First-principles data

| formula | space group | case | theory | remark | result |
|---|---|---|---|---|---|
| Sc6Fe3Zn3BC2 | C2/m | - | GAM | - | density of states N(E) averaged over approximately EF ± 0.4 eV 0.549 states/eV per atom |
| VPt4SSe9 | P3m1 | As substituting for Se (site 8 of 9), 1 in 27 | r2SCAN+rVV10 | doubtful: the cells may differ in a second way, such as a distortion that only some of them made, so their differences needn't come from the stated change | density of states N(E) averaged over approximately EF ± 0.4 eV 0.265 states/eV per atom; spin polarization P close to the Fermi level 39.37 %; net magnetic moment of the simulation cell (spin only) 4.019 Bohr magnetons; maximum local spin moment 1.609 Bohr magnetons |
| Y3Cu7Zn2 | C2/m | Sc substituting for Y (16-fold site), 1 in 9 | r2SCAN+SOC | - | density of states N(E) averaged over approximately EF ± 0.4 eV 0.543 states/eV per atom |
| LaIr3Ni2 | No. 191 | palladium incorporated on the nickel sublattice, 1 of 12 replaced | TM | - | density of states N(E) averaged over approximately EF ± 0.4 eV 0.920 states/eV per atom |